{"compound": "CuYSTe", "space_group": "P21/c", "method": "r2SCAN", "cell volume per atom [Å^3/atom]": 22}
{"compound": "β′-Cu4Ti", "system": "(001) in-plane biaxial strain of +1.5%", "method": "PET-OMat-S (machine-learned potential)", "strain energy [meV/atom]": 1.596, "average in-plane normal stress (+ tensile, − compressive) [GPa]": 1.283}
{"compound": "Bi2In4LiCs", "space_group": "P3m1", "method": "r2SCAN", "theoretical density [g/cm3]": 6.199, "avg. NN distance r_NN [Å]": 3.081, "lattice parameter along the a axis [Å]": 5.359, "lattice parameter c [Å]": 10.96, "mean radius of the first coordination shell around the indium site [Å]": 3.349}
{"compound": "Cd5ZnBa5", "space_group": "Amm2", "system": "(001) in-plane biaxial strain of +1%", "method": "HSE06", "electronic DOS in a window of about ±0.4 eV centered on the Fermi energy [states/eV per atom]": 0.793, "strain energy [meV/atom]": 0.827, "average in-plane normal stress (+ tensile, − compressive) [GPa]": 0.346}
{"compound": "Bi2Sn3Se3Te3", "space_group": "C2/m", "method": "HSE06", "electronic DOS in a window of about ±0.4 eV centered on the Fermi energy [states/eV per atom]": 0.205}
{"compound": "In2Cr5Ti", "space_group": "P-4m2", "method": "r2SCAN", "remark": "doubtful", "theoretical density [g/cm3]": 7.801, "avg. NN distance r_NN [Å]": 2.316}
{"compound": "NiTi", "space_group": "P4/nmm", "method": "LDA", "electronic DOS in a window of about ±0.2 eV centered on the Fermi energy [states/eV per atom]": 1.163, "⟨v_F⟩ [10⁵ m/s]": 2.334}
{"compound": "Al3Ni", "space_group": "Pmmm", "system": "(001) in-plane biaxial strain of -0.8%", "method": "PBEsol", "remark": "without LO-TO splitting", "highest optical phonon frequency at Γ [1/cm]": 371}